First-principles data

Task: estimate the HSE06 hybrid DFT result for the (10-10) surface of GdCuCd [P-62m] (6.4 Å film).
Answer: work function Φ 3.18 eV

Q: What does r2SCAN meta-GGA give for the (11-20) Ni3Fe surface [R-3m, #166] (t_film = 3.7 Å)?
A: The work function Φ is 4.15 eV.

Q: What does DFT (PBEsol) give for the (100) surface of MnAl3 [P42/mnm] (15.5 Å film)?
A: The work function Φ is 4.11 eV.

Q: What does MS0 give for the (010) Ir5RhAl6 surface [Cmmm, #65] (t_film = 19.0 Å)?
A: The work function Φ is 5.15 eV.

Task: estimate the r2SCAN meta-GGA result for the (11-20) Y4SnC2Bi surface [P-6m2, #187] (t_film = 9.0 Å).
Answer: work function Φ 2.67 eV

Task: estimate the r2SCAN meta-GGA result for the (110) MnNiSn surface [F-43m, #216] (t_film = 8.2 Å).
Answer: work function Φ 4.33 eV

Q: What does r2SCAN meta-GGA give for the point defect I_{Te} (next to 3 Ge and 3 Sc) in a sheet of ScGeTe3 (1 out of 12)?
A: The work function Φ is 5.50 eV.

Q: What does DFT (PBEsol) give for the (100) surface of AgIn [P21/m] (6.5 Å film)?
A: The work function Φ is 4.06 eV.